We ran r2SCAN on Ti3Ir on an O-terminated diamond(111) substrate and found that its energy per unit interface area is -6.37 J/m^2.

We ran r2SCAN on Pt2Si on Si(001), with segregated F and found that its energy per unit interface area is -0.10 J/m^2.

When PdSi on a Si(001) substrate, with Sr segregated at the interface is calculated with r2SCAN, the energy per unit interface area is 0.74 J/m^2.

When Pt on a N-terminated diamond(110) substrate is calculated with r2SCAN, the energy per unit interface area is 7.60 J/m^2.